Simulation summary

Ti3C2N (space group P-3m1), on the lattice of Zr3C2N / r2SCAN / mean density of states in a window of roughly ±0.2 eV centred on EF: 0.296 states/eV per atom
L12 YAl3 / HSE06 / min. optical phonon freq. at Γ (imag. as negative): 179.1 cm-1